ZrAuGa (P6₃/mmc, no. 194) by r²SCAN => theoretical VBM–CBM gap 0.00 eV
Ca₃ZrTi₂O₉ (P-3m1, no. 164) by PBEsol => ΔEf -3.22 eV per atom
Sr2IrPtSi2 (P-4m2), +1.8% shear strain between [100] and [001] by rSCAN => DOS within ~0.2 eV of EF 0.303 states/eV per atom
γ''-NbNi3 (I4/mmm) by r²SCAN => DOS within ~0.2 eV of EF 0.393 states/eV per atom, Fermi-surface average of vF 4.245 10⁵ m/s
ZnHgS₂ (P2₁/m, no. 11) by LDA => hole effective mass (harmonic mean over directions) 0.278 mₑ
NbS2H (R3m) by r2SCAN+D3(BJ) => cell volume per atom 15.0 Å3/atom
TaRu₅Si₄ (P4/mmm, no. 123) by MACE-MPA-0 (machine-learned potential) => bulk modulus K 284 GPa
Ta₄Nb₇ (P-1, no. 2) by PET-OMat-S (machine-learned potential) => cell volume per atom 18.3 Å3/atom
YTiF₆ (Fm-3m, no. 225), -1% equibiaxial strain in (110) by PET-OMat-S (machine-learned potential) => E_strain 1.520 meV per atom, mean in-plane stress σ∥ (positive = tensile) -1.349 GPa
La₂RhPdB₂N₂ (P-4m2, no. 115) by r²SCAN => bulk modulus K 163 GPa
PbMgZnSe₃ (P3m1, no. 156) by PET-OMat-S (machine-learned potential) => C11 46.30 GPa, C12 36.40 GPa, C13 27.54 GPa, C33 66.31 GPa, C44 -32.99 GPa
Rh5Ni3 (I-4m2) by PBEsol => net magnetic moment μ 0.41 μB per atom
AlB₂N₂P (P3m1, no. 156), at 6 GPa by r²SCAN => theoretical VBM–CBM gap 0.46 eV
Mg₂ZrCu (P4/mmm, no. 123) by SevenNet-l3i5 (machine-learned potential) => softest optical mode frequency at q = 0 (negative if unstable) 87.30 1/cm
In₇AlN₈ (Cm, no. 8), at 8 GPa by HSE06@PBE => theoretical minimum direct energy gap 1.091 eV
RbSrSb (P6₃/mmc, no. 194) by SCAN+rVV10 => electron band mass 0.39 mₑ
InAlPAs (P3m1, no. 156) by r²SCAN => hole effective mass (harmonic mean over directions) 0.237 mₑ, Hill shear modulus 37.85 GPa, isotropic Young's modulus in the Voigt–Reuss–Hill (VRH) scheme 96.50 GPa, C11 124.6 GPa, C12 48.63 GPa
Hf₃Zr₃CoSb₂ (P-62m, no. 189) by LDA => cell volume per atom 19.8 Å3/atom
Pt4FeZn3 (I4/mmm) by PBEsol => net magnetic moment μ 0.48 μB per atom
Au₂In₂Sb (P-3m1, no. 164), under biaxial strain of +2% in the (0001) plane, other dimensions fixed by SevenNet-0 (machine-learned potential) => E_strain 5.331 meV per atom, mean in-plane stress σ∥ (positive = tensile) 1.605 GPa
Ca2BiInS5 (Cmc21), at 2 GPa by HSE06 => cell volume per atom 22.7 Å3/atom
Fe₆In₂SnPb₃ (Imm2, no. 44), at 6 GPa by r2SCAN+rVV10 (remark: not the ground state) => cell volume per atom 17.9 Å3/atom
Ca₂Mo₂NO₅ (P4/mmm, no. 123) by HSE06 => DOS within ~0.2 eV of EF 0.182 states/eV per atom
Mn₄CoIr₃ (I4/mmm, no. 139) by LDA => theoretical VBM–CBM gap 0.00 eV